DFT results

DFT-r2SCAN run on monoclinic HfO2, point defect C(i), M_tot = 0 μ_B at q = 0, M_tot = 1 μ_B at q = -1, metastable state at q = 0 (remark: one charge is never the lowest (negative U); such values missed their lab check) finished: reorganization energy in charge state 0, from the optimized geometry of charge state -1 = 1.42 eV, Huang–Rhys factor for lattice relaxation after the charge-state change -1 → 0, evaluated in charge state 0 = 43, effective vibrational quantum ħΩ at charge 0 along the generalized coordinate Q between charge states 0 and -1 = 29 meV, reorganization energy in charge state -1, from the optimized geometry of charge state 0 = 1.40 eV, Huang–Rhys factor for lattice relaxation after the charge-state change 0 → -1, evaluated in charge state -1 = 38, effective vibrational quantum ħΩ at charge -1 along the generalized coordinate Q between charge states 0 and -1 = 33 meV
DD-r²SCAN run on beta-Si3N4, point defect Mn(Si), net magnetization 3 μB (q = 0), 4 μB (q = -1) (remark: such values missed their lab check) finished: reorganization energy in charge state 0, from the optimized geometry of charge state -1 = 0.80 eV, Huang–Rhys factor for lattice relaxation after the charge-state change -1 → 0, evaluated in charge state 0 = 11, effective vibrational quantum ħΩ at charge 0 along the generalized coordinate Q between charge states 0 and -1 = 62 meV, reorganization energy in charge state -1, from the optimized geometry of charge state 0 = 0.90 eV, Huang–Rhys factor for lattice relaxation after the charge-state change 0 → -1, evaluated in charge state -1 = 13, effective vibrational quantum ħΩ at charge -1 along the generalized coordinate Q between charge states 0 and -1 = 63 meV
DD-r²SCAN run on InGaZnO4 (space group P2/m, no. 10), point defect F(i), cation-ordered structure, total magnetic moment 2 μB for q = +1 and 1 μB for q = 0, metastable configuration at q = 0 (remark: the same atoms are lower as another defect; from an extrapolated curve; such values missed their lab check) finished: reorganization energy in charge state +1, from the optimized geometry of charge state 0 = 1.27 eV, Huang–Rhys factor for lattice relaxation after the charge-state change 0 → +1, evaluated in charge state +1 = 48
DD-r²SCAN run on wurtzite GaN (space group P63mc), K on Ga's site, net spin 0 μB at charge +2 and 1 μB at charge +1 (remark: the spin is unsure; may be a broken-symmetry spin state; such values missed their lab check) finished: reorganization energy in charge state +2, from the optimized geometry of charge state +1 = 0.68 eV, Huang–Rhys factor for lattice relaxation after the charge-state change +1 → +2, evaluated in charge state +2 = 20, effective vibrational quantum ħΩ at charge +2 along the generalized coordinate Q between charge states +2 and +1 = 29 meV, reorganization energy in charge state +1, from the optimized geometry of charge state +2 = 0.67 eV, Huang–Rhys factor for lattice relaxation after the charge-state change +2 → +1, evaluated in charge state +1 = 19, effective vibrational quantum ħΩ at charge +1 along the generalized coordinate Q between charge states +2 and +1 = 30 meV
DD-r²SCAN run on α-Al2O3, point defect P(Al), net magnetization 0 μB (q = -2), 1 μB (q = -3) (remark: a lower electronic state was found; one charge is never the lowest (negative U); such values missed their lab check) finished: reorganization energy in charge state -2, from the optimized geometry of charge state -3 = 2.22 eV, Huang–Rhys factor for lattice relaxation after the charge-state change -3 → -2, evaluated in charge state -2 = 45, effective vibrational quantum ħΩ at charge -2 along the generalized coordinate Q between charge states -2 and -3 = 44 meV, reorganization energy in charge state -3, from the optimized geometry of charge state -2 = 2.61 eV, Huang–Rhys factor for lattice relaxation after the charge-state change -2 → -3, evaluated in charge state -3 = 52, effective vibrational quantum ħΩ at charge -3 along the generalized coordinate Q between charge states -2 and -3 = 46 meV
HISS run on diamond cubic Si (space group Fd-3m), Mn on Si's site, net spin 4 μB at charge -1 and 5 μB at charge -2 (remark: such values missed their lab check) finished: reorganization energy in charge state -1, from the optimized geometry of charge state -2 = 0.11 eV, Huang–Rhys factor for lattice relaxation after the charge-state change -2 → -1, evaluated in charge state -1 = 5.0, effective vibrational quantum ħΩ at charge -1 along the generalized coordinate Q between charge states -1 and -2 = 23 meV, reorganization energy in charge state -2, from the optimized geometry of charge state -1 = 0.11 eV, Huang–Rhys factor for lattice relaxation after the charge-state change -1 → -2, evaluated in charge state -2 = 4.8, effective vibrational quantum ħΩ at charge -2 along the generalized coordinate Q between charge states -1 and -2 = 24 meV
DD-r²SCAN run on 4H-SiC, V(Si)–B(Si) complex, hh configuration (hexagonal Si site + hexagonal Si site), total magnetic moment 1 μB for q = 0 and 0 μB for q = -1 (remark: the same atoms are lower as another defect; may be a broken-symmetry spin state; the spin is unsure; such values missed their lab check) finished: reorganization energy in charge state 0, from the optimized geometry of charge state -1 = 0.45 eV, Huang–Rhys factor for lattice relaxation after the charge-state change -1 → 0, evaluated in charge state 0 = 9.9, effective vibrational quantum ħΩ at charge 0 along the generalized coordinate Q between charge states 0 and -1 = 39 meV, reorganization energy in charge state -1, from the optimized geometry of charge state 0 = 0.68 eV, Huang–Rhys factor for lattice relaxation after the charge-state change 0 → -1, evaluated in charge state -1 = 11, effective vibrational quantum ħΩ at charge -1 along the generalized coordinate Q between charge states 0 and -1 = 59 meV
DFT-HSE06 run on low quartz (SiO2), point defect K(i), M_tot = 1 μ_B at q = 0, M_tot = 0 μ_B at q = -1, metastable state at q = -1 (remark: one charge is never the lowest (negative U); such values missed their lab check) finished: reorganization energy in charge state 0, from the optimized geometry of charge state -1 = 1.96 eV, Huang–Rhys factor for lattice relaxation after the charge-state change -1 → 0, evaluated in charge state 0 = 44, effective vibrational quantum ħΩ at charge 0 along the generalized coordinate Q between charge states 0 and -1 = 40 meV, reorganization energy in charge state -1, from the optimized geometry of charge state 0 = 1.45 eV, Huang–Rhys factor for lattice relaxation after the charge-state change 0 → -1, evaluated in charge state -1 = 35, effective vibrational quantum ħΩ at charge -1 along the generalized coordinate Q between charge states 0 and -1 = 35 meV